We ran a hydrogen-like model (on r2SCAN's band mass) on chlorine at the selenium position in Zn3Se2S (Cc, #9) (remark: a hydrogen-like estimate) and found that its HSE06 donor ionization energy is 0.03 eV and its HSE06 trap depth of the deepest defect level, relative to the nearest band edge is 0.03 eV.

We ran r2SCAN+rVV10 on chalcopyrite ZnGeAs2 and found that its incompressibility is 73 GPa.

We ran r2SCAN on Li2Mg6Al (Fmmm, #69) and found that its incompressibility is 37 GPa.

When La2Zn5In (Amm2, #38) is calculated with PBEsol, the average surface energy γ_avg of the Wulff particle is 1.113 J m-2, the Wulff area ratio A_{hkl}/A_total for the dominant form is 27 %, the flatness of the equilibrium crystal shape is 1.03, the crystal elongation from the Wulff construction is 1.02, the degree of sphericity of the equilibrium crystal habit is 0.96 and the 5 nm particle formation energy is -0.189 eV/atom.

We ran r2SCAN on beta-Ca3Al2N4 and found that its incompressibility is 121 GPa.

We ran HSE06 on Ag2SiTe2Se (Cmc21, #36) and found that its calculated min. direct gap is 1.41 eV and its calculated electronic band gap Eg with SOC included is 1.00 eV.

When the (10-10) surface of Zr6CO2 (P-31m) is calculated with r2SCAN, the surface energy is 1.66 J m-2.

We ran HSE06 on MgGa2GeN4 (I-42m, #121) and found that its calculated min. direct gap is 3.45 eV, its calculated electronic band gap Eg with SOC included is 3.44 eV, its crystal density is 5.27 g/cm3 and its signed distance to the hull of all other phases (positive above) is 26 meV atom⁻¹.

We ran r2SCAN+rVV10 on ScGa (Cmcm) (no spin) and found that its heat of formation is -0.69 eV/atom.

When ZnBeS2 (R3m, #160) is calculated with r2SCAN, the ε∞ (r2SCAN) is 5.19.

We ran r2SCAN+rVV10 on a (1 1 0) slab of cubic BAs (F-43m, #216) and found that its electron affinity (semilocal DFT) is 3.88 eV and its ionisation potential from a semi-local functional is 5.22 eV.

We ran r2SCAN+U on MgZnFe2Ti2(PO4)6 (R3, #146) and found that its modulus of elasticity in shear is 61 GPa and its modulus of elasticity is 160 GPa.

When rock-salt PbTe (Fm-3m, #225) is calculated with r2SCAN+rVV10, the crystal density is 8.13 g/cm3, the signed distance to the hull of all other phases (positive above) is -282 meV atom⁻¹ and the E_coh per atom is 3.29 eV/atom. As measured, it has a density of 8.15 g/cm³ (altaite, 298 K) and a cohesive energy of 465 kJ/mol (heats of formation).

When Ag2MgSiSe3S (Pc) is calculated with r2SCAN, the crystal density is 4.59 g/cm3, the signed distance to the hull of all other phases (positive above) is 24 meV atom⁻¹ and the E_coh per atom is 3.50 eV/atom.

When KAlSb4 (Pnma, #62) is calculated with r2SCAN, the calculated band gap is 0.53 eV.

When RuGe2 (C2/m, #12) is calculated with PBEsol, the average surface energy γ_avg of the Wulff particle is 1.41 J m-2, the Wulff area ratio A_{hkl}/A_total for the dominant form is 18 %, the flatness of the equilibrium crystal shape is 1.18, the crystal elongation from the Wulff construction is 1.11, the degree of sphericity of the equilibrium crystal habit is 0.93 and the 5 nm particle formation energy is -0.140 eV/atom.